According to GGA-PBEsol, hexagonal NbCrSi (P-62m) (+1.6% [11-20] uniaxial strain) has a DOS near EF (about ±0.2 eV) of 0.524 states/eV per atom, a strain energy of 2.923 meV per atom and an applied uniaxial stress (σ > 0 for tension) of 4.412 GPa.

At the GGA-PBEsol level, C15 NbCo2 (Fd-3m) ((001) biaxial strain, ε∥ = +2%, ε⊥ = 0) shows a DOS near EF (about ±0.2 eV) of 1.749 states/eV per atom.

According to GGA-PBE, antiperovskite Fe2Ni2N (P4/mmm) (-1.2% (001) biaxial strain) has a DOS near EF (about ±0.2 eV) of 0.866 states/eV per atom, a spin polarization P close to the Fermi level of -64.11 %, a largest local magnetic moment (spin contribution) of 2.756 μ_B, a strain energy of 3.986 meV per atom and an avg. in-plane stress (+ = tension) of -5.225 GPa.

According to LDA, cubic Li2PtSb (F-43m) (keeping the Li2PtGa lattice) has a DOS near EF (about ±0.2 eV) of 0.243 states/eV per atom and a Fermi-surface average of vF of 9.459 10⁵ m/s.

At the r²SCAN level, tetragonal BiBa2NbO6 (P4/mmm) shows a DOS near EF (about ±0.2 eV) of 0.117 states/eV per atom.

When Pt3Sn (Pm-3m) at ambient pressure is measured, the melting point is 1365 °C (incongruent). At the r²SCAN level, L12 Pt3Sn (Pm-3m) (at 5 GPa) shows a DOS near EF (about ±0.2 eV) of 0.277 states/eV per atom, a Fermi-surface average of vF of 3.330 10⁵ m/s and a melting temperature of 1495 K.

At the vdW-DF-cx level, trigonal InGa2SbBi2 (P3m1) (+0.75% (0001) biaxial strain) shows a DOS near EF (about ±0.2 eV) of 0.072 states/eV per atom, a strain energy of 1.062 meV per atom and an avg. in-plane stress (+ = tension) of 0.627 GPa.

At the rSCAN level, HfPbGe2 (P-4m2) (remark: doubtful) shows a DOS near EF (about ±0.2 eV) of 0.160 states/eV per atom.

At the GGA-PBE level, a 2D sheet of Ti2S3Se (remark: doubtful) shows a DOS near EF (about ±0.2 eV) of 0.155 states/eV per atom.

According to GGA-PBEsol, C15 ZrV2 (Fd-3m) (-2.4% biaxial strain in the (001) plane) has a DOS near EF (about ±0.2 eV) of 1.786 states/eV per atom, a strain energy of 4.981 meV per atom and an avg. in-plane stress (+ = tension) of -2.250 GPa.

At the LDA level, BP (P63/mmc) shows a DOS near EF (about ±0.2 eV) of 0.264 states/eV per atom and a Fermi-surface average of vF of 10.32 10⁵ m/s.

At the GGA-PBE level, monoclinic CoPtGeSi (Pm) (-1.5% (001) biaxial strain) shows a DOS near EF (about ±0.2 eV) of 0.216 states/eV per atom, a strain energy of 6.003 meV per atom and an avg. in-plane stress (+ = tension) of -4.501 GPa.

According to rev-vdW-DF2, monoclinic ScTaSb2Cl2 (P2/m) (keeping the ScTaBi2Cl2 lattice) has a DOS near EF (about ±0.2 eV) of 0.396 states/eV per atom.

According to GGA-PBEsol, rhombohedral CuZnO2 (R3m) has a DOS near EF (about ±0.2 eV) of 0.677 states/eV per atom.

According to PBE+D3(BJ), trigonal Re2SSe3 (P3m1) (keeping the W2SSe3 lattice) has a DOS near EF (about ±0.2 eV) of 0.837 states/eV per atom.

According to SCAN, AlWMo (Imm2) (at 16 GPa) has a DOS near EF (about ±0.2 eV) of 0.552 states/eV per atom and a Fermi-surface average of vF of 5.470 10⁵ m/s.

According to TPSS, PdNi3Ge2Si2 (Pm) has a DOS near EF (about ±0.2 eV) of 0.292 states/eV per atom.

At the GGA-PBEsol level, cubic AgCu2In (F-43m) shows a DOS near EF (about ±0.2 eV) of 0.268 states/eV per atom, a Fermi-surface average of vF of 12.81 10⁵ m/s, an elastic tensor component C11 of 116.7 GPa, an elastic tensor component C12 of 124.1 GPa and an elastic tensor component C44 of 47.12 GPa.

At the r²SCAN level, InGaAsSb (R3m) (-1% biaxial strain in the (0001) plane) shows a DOS near EF (about ±0.2 eV) of 0.071 states/eV per atom.

According to revPBE, B2 NiGa (Pm-3m) (keeping the NiAl lattice) has a DOS near EF (about ±0.2 eV) of 0.447 states/eV per atom, a Fermi-surface average of vF of 7.132 10⁵ m/s and a largest local magnetic moment (spin contribution) of 0.000 μ_B.

According to GGA-PBE, tetragonal NbAl (I41/amd) has a DOS near EF (about ±0.2 eV) of 0.571 states/eV per atom, a Fermi-surface average of vF of 4.289 10⁵ m/s, an intraband plasma frequency ωp (isotropic average) of 4.197 eV, an in-plane Drude plasma frequency of 3.567 eV, an intraband plasma energy for polarisation parallel to the c axis of 5.233 eV and a ρ × λ (directional average) of 13.30 10⁻¹⁶ Ω m².

At the AM05 level, BiVSe4 (P-6m2) (+0.5% biaxial strain in the (0001) plane) shows a DOS near EF (about ±0.2 eV) of 0.574 states/eV per atom, a spin polarization P close to the Fermi level of -19.06 % and a largest local magnetic moment (spin contribution) of 0.983 μ_B.

According to RPBE, orthorhombic FeB4 (at 5 GPa) has a DOS near EF (about ±0.2 eV) of 0.339 states/eV per atom.

In the lab, Ru (P63/mmc) shows a shear modulus of 175 GPa (298 K) and a Young's modulus of 413.7 GPa (annealed). At the GGA-PBEsol level, face-centered cubic Ru shows a DOS near EF (about ±0.2 eV) of 1.054 states/eV per atom, a Fermi-surface average of vF of 6.933 10⁵ m/s, a GH of 200.7 GPa, a Young's modulus (Voigt–Reuss–Hill average) of 502.8 GPa, an elastic tensor component C11 of 516.4 GPa and an elastic tensor component C12 of 250.5 GPa.

At the LDA level, LiGaSSe (P3m1) (-1% biaxial strain in the (0001) plane) shows a DOS near EF (about ±0.2 eV) of 0.215 states/eV per atom, a strain energy of 1.055 meV per atom and an avg. in-plane stress (+ = tension) of -0.853 GPa.

According to PW91, cubic CdSe (Fm-3m) (remark: doubtful) has a DOS near EF (about ±0.2 eV) of 0.189 states/eV per atom.

According to r²SCAN+rVV10, tetragonal HfRuMoN3 (I4mm) (at 16 GPa) has a DOS near EF (about ±0.2 eV) of 0.577 states/eV per atom.

At the LAK level, tetragonal NbSiC2 (P-4m2) shows a DOS near EF (about ±0.2 eV) of 0.721 states/eV per atom and a Fermi-surface average of vF of 3.228 10⁵ m/s.

According to GGA-PBEsol, tetragonal Pb2CuWO6 (I4/m) (+3% uniaxial deformation along [001], cell otherwise fixed) has a DOS near EF (about ±0.2 eV) of 0.126 states/eV per atom, a spin polarization P close to the Fermi level of 44.58 %, a largest local magnetic moment (spin contribution) of 0.451 μ_B, a strain energy of 4.386 meV per atom and an applied uniaxial stress (σ > 0 for tension) of 3.942 GPa.

At the GGA-PBEsol level, HfZrC2 (P4/mmm) (-3.6% uniaxial strain along [001], other dimensions held) shows a DOS near EF (about ±0.2 eV) of 0.135 states/eV per atom, a strain energy of 29.80 meV per atom and an applied uniaxial stress (σ > 0 for tension) of -22.61 GPa.

At the GGA-PBE level, hcp Ta (P63/mmc) shows a DOS near EF (about ±0.2 eV) of 1.220 states/eV per atom and a Fermi-surface average of vF of 5.218 10⁵ m/s.

At the GGA-PBEsol level, cubic Hg3As2 (Pn-3m) shows a DOS near EF (about ±0.2 eV) of 0.423 states/eV per atom.